Simulation summary

MgZnBe2S4 in I-4 | HSE06 | V/N: 17.5 Å^3/atom
WMoO6 in P-1, NSP calculation | r2SCAN | mass density: 5.84 g/cm^3 | cohesion energy: 6.02 eV atom⁻¹
MoReS3Cl in P-1, (012) surface | r²SCAN+rVV10 | surface formation energy: 0.56 J/m2
CsCuO in I41/acd | r²SCAN+U | magnetic moment per atom: 0.00 μB/atom
MnP-type PtGe in Pnma | r2SCAN | increase in Raman shift of the highest-energy Raman-allowed mode under a linear compression of 1%: 9.50 cm^-1
CaFe2O4-type BaLa2O4 | PBE0 | ε_s: 30.3
AgTiS2 in P6_3/mmc, (20-21) surface | r2SCAN | surface formation energy: 0.53 J/m2
KCu3S2 in P-3m1, (0001) surface | r²SCAN+rVV10 | surface formation energy: 0.35 J/m2
Mo3Fe2GaN in Fd-3m | r2SCAN | maximum on-site magnetic moment: 2.73 Bohr magnetons | μ_0M_s: 0.00 T | spin polarization ratio at the Fermi energy (absolute value): 0.00 % | energy change from FM to the most stable non-FM ordering: -53 meV per magnetic atom
RbTaVO5F in Cc, NSP calculation | r2SCAN | mass density: 4.97 g/cm^3 | cohesion energy: 6.00 eV atom⁻¹
VSi2 in Ccce, (021) surface | r2SCAN | surface formation energy: 2.15 J/m2
SnGe4S6 in F-43m | r2SCAN | V/N: 30.6 Å^3/atom
LaCu2Al3 in P6/mmm | r2SCAN | ΔH_f: -0.48 eV atom⁻¹
chalcopyrite CdSiAs2 | r²SCAN+rVV10 | ΔH_f: -0.19 eV atom⁻¹; vs observed: formation enthalpy -74.5 kJ/mol
NaAlSn5 in Cmc2_1 | r²SCAN+rVV10 | mass density: 5.00 g/cm^3 | formation energy with respect to competing phases: 30 meV/atom | cohesion energy: 3.23 eV atom⁻¹ | DOS at E_F: 0.03 per eV per atom
Ba2Pb(TeO3)3 in P3 | r²SCAN+rVV10 | magnetic moment per atom: 0.00 μB/atom